First-principles data

triclinic Si$_3$GeN$_4$O$_2$ (P1, No. 1)
functional: GGA-PBEsol
volume: 12.4 Å³/atom

tetragonal Cd$_4$SSe$_3$ (P$\bar{4}$m2, No. 115)
functional: PET-MAD-S 1.6 (machine-learned potential)
volume: 27.9 Å³/atom

orthorhombic In$_3$Zn$_3$Co$_3$Zr$_2$Hf (Imm2, No. 44), +0.5% equibiaxial strain in (001)
functional: r2SCAN+SOC
volume: 16.1 Å³/atom

monoclinic PbSnRh$_{10}$ (C2/m, No. 12), under uniaxial strain of +1% in the [100] direction
functional: HSE
volume: 14.7 Å³/atom

MgMn2Au2Sn (Imm2)
functional: HSE
remark: not the ground state; doubtful: it relaxed to a cell whose proportions differ from the given one's by over 8%
volume: 20.1 Å³/atom

tetragonal Zn$_4$HgS$_5$ (I$\bar{4}$m2, No. 119)
functional: r²SCAN
volume: 20.7 Å³/atom

AuCu5 (P4/mmm)
functional: r²SCAN
volume: 12.5 Å³/atom

tetragonal ZnMn$_2$Sc$_3$ (P4/mmm, No. 123)
functional: r²SCAN
remark: doubtful
volume: 19.2 Å³/atom

orthorhombic Ga$_2$Cu$_3$Y (Cmmm, No. 65)
functional: LDA
volume: 14.7 Å³/atom

orthorhombic Pt$_3$GeSi$_2$ (C222, No. 21)
functional: r²SCAN
remark: doubtful
volume: 16.0 Å³/atom

monoclinic Al$_6$InSb$_3$As$_4$ (C2/m, No. 12), under 2 GPa
functional: r²SCAN
volume: 20.6 Å³/atom

triclinic HfSnSiGeO$_7$ (P1, No. 1), under uniaxial strain of -2.4% in the [001] direction
functional: GGA-PBEsol
volume: 13.0 Å³/atom

rhombohedral MoTa$_4$ (R$\bar{3}$m, No. 166), under uniaxial strain of +2.25% in the [11$\bar{2}$0] direction
functional: SevenNet-l3i5 (machine-learned potential)
volume: 17.8 Å³/atom

monoclinic Hg$_2$Zn$_3$BeS$_5$Se (Cm, No. 8)
functional: r2SCAN+rVV10
volume: 20.8 Å³/atom

tetragonal ZnCa$_4$ (I4/mmm, No. 139)
functional: PET-OMAD-S (machine-learned potential)
volume: 33.5 Å³/atom

monoclinic CuBTeSe (Cc, No. 9)
functional: PBEsol+U
volume: 19.0 Å³/atom